First-principles data

An O atom (bonded to 3 In and 1 Ga; 2.61 Å from the defect) at an O vacancy holding two H (charge +2; as one H on metal and a hydroxyl; the missing O was bonded to 4 In; nearest metals In at 2.1 Å, In at 2.3 Å, In at 2.6 Å, In at 2.6 Å and In at 3.3 Å) in amorphous 4:2:3 indium-gallium-zinc oxide was studied in LAK on r²SCAN geometries (remark: such values missed their lab check; a learned potential made the glass), where its NQCC C_Q for ¹⁷O equals -1.72 MHz.